DFT results

When LaCuMnSe3 (space group P21/m) (at 300 K) is calculated with DFT-r2SCAN, the force from third-order IFCs as % of that from second-order IFCs at classical thermal displacements is 22, the 4ph percentage of the scattering rate of heat-carrying modes is 9 and the percentage of lattice thermal conductivity from wave-like tunnelling is 17.